Calculated properties

Crystal	System	Method	Remark	Result
Ru(cyclo-C(CHCH3)CHCHCHCHCH)* → Ru* + cyclo-C(CHCH3)CHCHCHCHCH* on Ru(0001)	-	RPBE//rev-vdW-DF2	-	activation barrier from the adsorbed reactant 0.44 eV
clean Cu(111) surface	MoO2Cl2 adsorbed on a full inhibitor layer of butylphosphonic acid (bound by BuPO3H2 → PC4H10O3* + ½ H2; 5.4 per nm²), in-plane cell area 1.48 nm², pressure of the gas 10 Pa	transition-state theory on rev-vdW-DF2//r2SCAN+rVV10	not checked against measurements; with estimated vibrations	log10 of the equilibrium fractional coverage by the intact molecule, ignoring reactions (400 °C) -11.1
Si(100)-(2×1), with one H on each dimer atom, then modified (added HCl: 1.7 per nm²)	recoil ejection of Cl from the surface, kick along the outward normal to the Cl atom, which has 1 Cl-Si bond to the surface and is outermost, 1.18 nm² cell at 0 K, one trajectory after a recoil of 4.899 eV	r2SCAN molecular dynamics	-	gain in potential energy (at 10.28 fs) 0.91 eV; gain in potential energy (at 22.79 fs) 2.08 eV; gain in potential energy (at 38.19 fs) 3.09 eV; gain in potential energy (at 55.79 fs) 3.75 eV; gain in potential energy (at 79.99 fs) 4.02 eV; gain in potential energy (at 108.59 fs) 4.08 eV
isolated Cu adatom at the B-type step (triangular microfacet) on Rh(111)	-	transition-state theory on PBEsol	the same calculation in r2SCAN+rVV10 missed its lab check on barriers	rate per path of hopping along the step's foot (25 °C) 4600 s⁻¹; rate per path of hopping along the step's foot (100 °C) 260000 s⁻¹; rate per path of hopping along the step's foot (250 °C) 2.6e+07 s⁻¹; rate per path of hopping along the step's foot (400 °C) 3.3e+08 s⁻¹